tetragonal sodium niobate in #127 by PBE -> unit-cell parameter a 5.536 angstrom, c 3.982 angstrom, density 4.460 g/cm^3, mean nearest-neighbour (NN) spacing 2.102 angstrom, shortest bond length from Na to its first coordination sphere 2.544 angstrom, first-shell Na bond distance (max.) 3.066 angstrom; vs expt.: a = 5.564, c = 3.943 Å (phase II, tetragonal, 873 K); NaNbO3 (orthorhombic, Pbcm): density 4.55 g/cm³